Crystal & Theory & Remark & Result \\
\hline
O hopping along Si⁰-Si²⁺-SiH2(for O) at a thick Si(001)/SiO2 interface, model F (entry 52: Si-Si 2.33 Å, Si-O-Si 155°) at +1.3% strain & HSE06 (VASP, on a learned potential's structure) & - & ΔE of the hop -0.237 eV; migration energy barrier 3.15 eV \\
B jump along Si⁰–Si³⁺–O at Si(110)/SiO2 (model E, entry 2, d_Si–Si = 2.30 Å, θ_Si–O–Si = 121°, q = +1) & HSE & - & ΔE_f referenced to the atom in the Si crystal and the host at the same charge q 1.29 eV; ΔE of the hop 0.304 eV; migration energy barrier 1.85 eV \\
Si/amorphous Ti0.50Si0.50 interface (sample 23) with Sb in place of Si at site 3 of layer 2 (neighboring atoms: 2 Ti and 3 Si) & HSE06 + SOC & - & energy change on segregation from the bulk -0.692 eV; electron Schottky barrier shift Δφ_Bn -0.298 eV \\
Ge hopping along O-Si⁴⁺-O at a Si(111)/SiO2 interface, model A (around 4: Si-O-Si 124° and 127°) at -1.0% strain & PET-MAD (a learned potential) & - & formation energy (reference: atom in c-Si) 5.26 eV; ΔE of the hop -0.313 eV \\
lead diffusion via Si⁰–Si²⁺–O at the +5.0% strained Si(001)/SiO2 interface (model A, entry 3, d(Si–Si) = 2.40 Å, ∠Si–O–Si = 126°) & PET-MAD (a learned potential) & - & ΔE of the hop -1.24 eV; migration energy barrier 0.0903 eV \\
(10-11) grain boundary in Ru with interstitial C at site 3 and substitutional C at the tight site & r²SCAN & - & energy of segregation per defect -0.819 eV; grain boundary excess energy -1.42 J m⁻²; grain-boundary free volume 1.02 Å; resistance-area product 0.8124 fΩ m² \\
In for Si in plane 3 (site 1, with 4 Si as neighbours) at a contact of amorphous Ti0.33Si0.67 on Si, sample 3 & r2SCAN (VASP, relaxed) & - & energy change on segregation from the bulk -0.205 eV; electron Schottky barrier shift Δφ_Bn 0.459 eV; extra volume due to the impurity atom 5.36 Å³ \\
(10-12) grain boundary in Ru with interstitial O at site 1 and substitutional O at the tight site & PET-MAD (a learned potential) & - & energy of segregation per defect -1.42 eV; grain boundary excess energy -1.91 J m⁻²; grain-boundary free volume 0.905 Å \\
P for Si in plane 2 (site 2, with 1 Ti and 4 Si as neighbours) at a contact of amorphous Ti0.50Si0.50 on Si, sample 7 & a tunnelling model on HSE06 + SOC & - & log₁₀(ρ_c in Ω·cm²) -9.18 \\
elementary nitrogen diffusion step along Si⁰–Si³⁺–O in structure B of the (001)-oriented Si–SiO2 interface (entry 5 with Si–Si = 2.34 Å and Si–O–Si = 137°) strained by -1.2% & PET-MAD (a learned potential) & - & ΔE of the hop 6.31 eV; migration energy barrier 6.41 eV \\
H3Ge–Cl bond insertion by GaH & MP2 (PySCF) & - & BE of the complex 19.72 kJ mol⁻¹; barrier to insertion 41.58 kJ mol⁻¹; reaction energy E_rxn -159.94 kJ mol⁻¹ \\
O2 on a one-atom-thick Re overlayer on W(110) (strained by -4.8%, O adatoms at 3/4 ML) & BEEF-vdW (Quantum ESPRESSO) & may be unconverged & initial work function before O2 adsorbs 6.49 eV \\
the reaction of two HF with F2(HO)Si-OH & B3LYP-D4 (PySCF) & - & barrier height -0.045 eV; ΔE -0.322 eV \\
In substituting for Ge in plane 3 (site 3, 2 Ge and 2 Si neighbors) at the a-Ti0.50(Si,Ge)0.50/Si0.5Ge0.5 interface, sample 3 & r2SCAN (VASP, relaxed) & - & energy change on segregation from the bulk -0.336 eV; electron Schottky barrier shift Δφ_Bn 0.226 eV; extra volume due to the impurity atom -1.04 Å³ \\
H3Si-OH bond activation by insertion of Al(SiH3) & CCSD(T) at the basis limit & - & BE of the complex 47.12 kJ mol⁻¹; barrier to insertion 1.06 kJ mol⁻¹; reaction energy E_rxn -175.80 kJ mol⁻¹ \\
phosphorus replacing silicon at site 1 (surrounded by 1 Ge and 3 Si) in atomic layer 3 of sample 3 of an amorphous Ti0.33(Si,Ge)0.67 contact on Si0.5Ge0.5 & HSE06 (our DFT code, unrelaxed) & - & energy change on segregation from the bulk -0.595 eV; electron Schottky barrier shift Δφ_Bn -0.934 eV \\
O on Ag(111) under -4.5% strain & r2SCAN (our DFT code, free layers: 2, k points: 18, layers: 6) & - & adsorption energy of oxygen at a coverage of 1/4 ML -0.247 eV; work function shift at 1/4 ML coverage 1.41 eV \\
oxygen on a monolayer of Be on Co(0001) at -1% strain & r2SCAN (VASP) & - & adsorption energy of oxygen at a coverage of 1/4 ML -4.47 eV; differential adsorption energy of oxygen on going from 1/4 to 1/2 monolayer -5.21 eV; differential O chemisorption energy (1/2 → 1 ML) -4.93 eV \\
the insertion of SiHCl into H3SiH2Si-OH & MP2 (PySCF, basis: jun-cc-pV(Q+d)Z) & - & BE of the complex 68.47 kJ mol⁻¹; barrier to insertion -40.30 kJ mol⁻¹; reaction energy E_rxn -226.34 kJ mol⁻¹ \\
S diffusion along Si¹⁺–O–Si⁴⁺ at the Si(110)/SiO2 interface (model D, crossing 16, Si–O–Si angle 140°) & PET-MAD (a learned potential) & - & ΔE of the hop 1.53 eV; migration energy barrier 1.85 eV \\
Si migration along the Si²⁺–O–Si³⁺ path at the Si(001)/SiO2 interface (model A, across 18, Si–O–Si bond angle 144°) under +0.7% strain & PET-MAD (a learned potential) & - & formation energy (reference: atom in c-Si) 4.16 eV; migration energy barrier 0.66 eV \\
oxygen on a monolayer of Al on Mg(0001) at -0.5% strain & PET-MAD (a learned potential) & - & adsorption energy of oxygen at a coverage of 1/4 ML -5.27 eV; differential adsorption energy of oxygen on going from 1/4 to 1/2 monolayer -5.66 eV; differential O chemisorption energy (1/2 → 1 ML) -6.31 eV; perpendicular O vibrational frequency at 1/4 ML 230 cm⁻¹ \\
Cu Σ17(410) grain boundary & r2SCAN (our DFT code, on a learned potential's structure) & - & resistance-area product 0.1299 fΩ m² \\
O-covered Rh(111) & HSE06 (our DFT code) & - & adsorption energy of oxygen at a coverage of 1/4 ML -1.65 eV; differential adsorption energy of oxygen on going from 1/4 to 1/2 monolayer -1.46 eV; differential O chemisorption energy (1/2 → 1 ML) -0.815 eV; work function shift at 1/4 ML coverage 1.1 eV \\
Ru (10-11) grain boundary with S at interstitial sites 1 and 2 in a 2-fold supercell & r2SCAN (CP2K, on a learned potential's structure) & - & resistance-area product 1.165 fΩ m² \\
oxygen on a monolayer of Ru on Pt(111), after 3 L of O2 at 350 K & kinetic Monte Carlo on PET-MAD (a learned potential) & - & oxygen coverage θ_O 0.53 ML \\
gallium replacing silicon at site 1 (surrounded by 2 Ge and 2 Si) in atomic layer 3 of sample 1 of an amorphous Ni0.50(Si,Ge)0.50 contact on Si0.5Ge0.5 & HSE06 + SOC & - & energy change on segregation from the bulk -0.405 eV; electron Schottky barrier shift Δφ_Bn 0.425 eV \\
O_ads on Pt(111) (O2 dose 3 L, dosing temperature 350 K) & kinetic Monte Carlo on r2SCAN (our DFT code) & - & oxygen coverage θ_O 0.06 ML \\
H3Si-SiH3 bond activation by insertion of AlCl & HSE06 (PySCF) & - & barrier to insertion 120.22 kJ mol⁻¹; reaction energy E_rxn -70.75 kJ mol⁻¹; E_T − E_S of the attacking species 269.79 kJ mol⁻¹ \\
a Σ19(331) grain boundary in Ir with S for its tight atom & PET-MAD (a learned potential) & - & energy of segregation per defect -2.65 eV; grain-boundary free volume 0.981 Å \\
O2 on Co(0001) with no preadsorbed species & HSE06 (VASP) & - & activation barrier for dissociation of O2 0.15 eV; energy change on dissociative chemisorption of O2 -4.73 eV; initial work function before O2 adsorbs 4.84 eV \\
As for Si in plane 2 (site 7, with 2 Ti and 4 Si as neighbours) at a contact of amorphous Ti0.50Si0.50 on Si, wide sample 1 & HSE06 + SOC & - & energy change on segregation from the bulk -0.608 eV; electron Schottky barrier shift Δφ_Bn -0.110 eV \\